1. WCoSi (Amm2): SevenNet-l3i5 (machine-learned potential) E_form -0.34 eV per atom
2. Zn2SnTe3 (P3m1): PET-OMAD-S (machine-learned potential) (remark: doubtful: it includes the strain energy of another functional's geometry) E_form -0.24 eV per atom